With LDA, we obtain for monoclinic Ni3AlAg2Cu9 in No. 8 (remark: doubtful: it includes the strain energy of another functional's geometry) a mixing enthalpy with respect to R3m NiAgCu3 and R3m NiAlCu3 of -36.86 meV/atom.